DFT results

Within DFT (PBEsol), a silicon atom occupying an aluminum lattice site (SiAl) in trigonal In5AlN5As (P3m1) (1 of 4 replaced) (remark: doubtful) is found to have a substitution energy of 1.22 eV. P substituting for N (next to 3 Hf and 3 V) in HfV3Ga2N2 (P3m1) (1 in 8) was studied in DFT (PBEsol) (remark: doubtful), where its substitution energy equals 2.82 eV. Within HSE06 hybrid DFT, a cadmium atom occupying a silver lattice site (CdAg) in chalcopyrite AgInS2 (I-42d) (1 of 8 replaced) (remark: doubtful: it includes the strain energy of another functional's geometry) is found to have a substitution energy of 0.24 eV. Within r2SCAN meta-GGA, Ti substituting for Ta in D022 TaPd3 (I4/mmm) (1 in 9) is found to have a substitution energy of -0.70 eV. Within HSE06 hybrid DFT, a lead atom occupying a gallium lattice site (PbGa) (site 4 of 6) in a sheet of Ga3SeS2 (1 of 18 replaced) (remark: doubtful: it includes the strain energy of another functional's geometry) is found to have a substitution energy of 2.44 eV. Within DFT (PBEsol), a germanium atom occupying a gallium lattice site (GeGa) (6-fold site) in rhombohedral Ni6Ga8Al (R-3) (1 of 16 replaced) is found to have a substitution energy of 0.30 eV. A sulfur atom occupying a nitrogen lattice site (SN) (site 5 of 5) in monoclinic Sc3In3Ga2N8 (C2/m) (1 of 24 replaced) was studied in r2SCAN+D3(BJ)-ATM, where its substitution energy equals 1.36 eV. Within rVV10, As substituting for Te (3-fold site) in rhombohedral Bi2Te3 (R-3m) (1 in 21) is found to have a substitution energy of 0.97 eV. Within PET-MAD-S 1.6 (machine-learned potential), a barium atom occupying a potassium lattice site (BaK) in tetragonal K2Sc2As2O (I4/mmm) (1 of 10 replaced) is found to have a substitution energy of -1.35 eV. An antimony atom occupying a bismuth lattice site (SbBi) in rhombohedral RbInBiH (R3m) (1 of 8 replaced) was studied in MACE-MPA-0 (machine-learned potential), where its substitution energy equals -0.23 eV. An yttrium atom occupying a scandium lattice site (YSc) (site 1 of 2) in monoclinic Sc2Se3 (C2/c) (1 of 12 replaced) was studied in HSE06 hybrid DFT (remark: doubtful: it includes the strain energy of another functional's geometry), where its substitution energy equals -0.46 eV. A platinum atom occupying a scandium lattice site (PtSc) in trigonal Sc2C (P-3m1) (1 of 18 replaced) was studied in DFT (PBEsol), where its substitution energy equals 0.34 eV. Within r2SCAN meta-GGA, Cu substituting for Ir in Ca2RuIrSn4 (Amm2) (1 in 4) is found to have a substitution energy of 0.97 eV. Within HSE06 hybrid DFT, a lithium atom occupying a titanium lattice site (LiTi) in NiAs-type TiS (1 of 18 replaced) (remark: doubtful: it includes the strain energy of another functional's geometry) is found to have a substitution energy of 0.66 eV. V substituting for Hf in Hf2IrNi3Si4 (P-4m2) (1 in 8) was studied in r2SCAN meta-GGA, where its substitution energy equals 1.89 eV. Ag substituting for Hg (next to 2 Se and 2 Te) in Cd3Hg2Se4Te (P1) (1 in 6) was studied in SevenNet-l3i5 (machine-learned potential), where its substitution energy equals 0.33 eV. A germanium atom occupying a gallium lattice site (GeGa) (9-fold site) in trigonal Mg2Ga (P31c) (1 of 18 replaced) was studied in HSE06 hybrid DFT (remark: doubtful: it includes the strain energy of another functional's geometry), where its substitution energy equals -0.08 eV. Ru substituting for Fe in D019 Fe3Ga (P63/mmc) (1 in 18) was studied in r2SCAN meta-GGA, where its substitution energy equals -0.13 eV. A selenium atom occupying a bromine lattice site (SeBr) in tetragonal KHBr2 (I4/mcm) (1 of 16 replaced) was studied in r2SCAN+rVV10, where its substitution energy equals 2.53 eV. A phosphorus atom occupying an antimony lattice site (PSb) in rhombohedral LaZnSbS (R-3m) (1 of 8 replaced) was studied in DFT (PBEsol), where its substitution energy equals -0.09 eV. A bromine atom occupying a selenium lattice site (BrSe) (site 4 of 4) in monoclinic Pt5PdSe12 (C2/m) (1 of 24 replaced) was studied in rVV10, where its substitution energy equals -0.08 eV. A zirconium atom occupying a niobium lattice site (ZrNb) in rhombohedral CrTa2NbC4 (R3m) (1 of 4 replaced) was studied in DFT (PBEsol), where its substitution energy equals -0.61 eV. Within TM, a germanium atom occupying a bismuth lattice site (GeBi) in monoclinic Rb2LaBiSe4 (P2/m) (1 of 4 replaced) (remark: doubtful: it includes the strain energy of another functional's geometry) is found to have a substitution energy of 1.68 eV. Within r2SCAN+rVV10, an aluminum atom occupying a tin lattice site (AlSn) (2-fold site) in monoclinic Sn2InSbSe5 (P2_1) (1 of 8 replaced) (remark: doubtful) is found to have a substitution energy of 0.12 eV. A boron atom occupying a carbon lattice site (BC) (next to 3 Mn and 3 Ti) in trigonal MnTi3C2As2 (P3m1) (1 of 8 replaced) was studied in HSE06 hybrid DFT (remark: doubtful: it includes the strain energy of another functional's geometry), where its substitution energy equals 0.18 eV. Within MACE-MPA-0 (machine-learned potential), Ge substituting for Ga (site 1 of 2) in In5Ga2As7 (Cm) (1 in 6) is found to have a substitution energy of 1.06 eV. A copper atom occupying a ruthenium lattice site (CuRu) in cubic Ta2CrRu (Fm-3m) (1 of 8 replaced) was studied in DFT (PBEsol), where its substitution energy equals 1.42 eV. A platinum atom occupying a nickel lattice site (PtNi) in rhombohedral IrNi (R-3m) (1 of 16 replaced) was studied in mBEEF (remark: doubtful: it includes the strain energy of another functional's geometry), where its substitution energy equals 0.13 eV. Within r2SCAN+SOC, a platinum atom occupying a gold lattice site (PtAu) in hexagonal BaAu3Ga2 (P6/mmm) (1 of 18 replaced) (remark: doubtful: it includes the strain energy of another functional's geometry) is found to have a substitution energy of -0.56 eV. A lithium atom occupying a zirconium lattice site (LiZr) in reidite (ZrSiO4) (1 of 8 replaced) was studied in DFT (PBEsol), where its substitution energy equals 11.56 eV. Within HSE06 hybrid DFT, Sn substituting for Ga (next to 4 Sb) in Ga5PSb4 (I-4) (1 in 20) (remark: doubtful: it includes the strain energy of another functional's geometry) is found to have a substitution energy of 1.22 eV. A phosphorus atom occupying a nitrogen lattice site (PN) (6-fold site) in wurtsalt ZnZrN2 (1 of 18 replaced) was studied in r2SCAN meta-GGA, where its substitution energy equals 1.28 eV.